| compound | system | method | remark | Gibbs energy of the reactant complex relative to the separated reactants (25 °C) [kJ/mol] | Gibbs energy of the first transition state relative to the separated reactants (Si-O forms, 25 °C) [kJ/mol] | Gibbs energy of the first intermediate relative to the separated reactants (adduct, 25 °C) [kJ/mol] | Gibbs energy of the second transition state relative to the separated reactants (3 H transfers, 25 °C) [kJ/mol] | Gibbs energy of the second intermediate relative to the separated reactants (adduct, 25 °C) [kJ/mol] | Gibbs energy of the third transition state relative to the separated reactants (Si-N breaks, 25 °C) [kJ/mol] |
|---|---|---|---|---|---|---|---|---|---|
| acid-hydrolytic rupture of the Si–N linkage of Si(NH₂)₃-NH₂ (a molecular model of silicon nitride) by H₃O⁺ in aqueous media | 3 further explicit waters, etchant at 1 mol/L, associative path | ωB97M-V/SMD//B3LYP-D4 | this method missed its lab check | -26.4 | -3.5 | -17.5 | -4.8 | -91.0 | -52.1 |